TASK run on RbCsS (R-3m) (remark: doubtful) finished: hole conductivity effective mass (directional harmonic mean) = 3.219 m0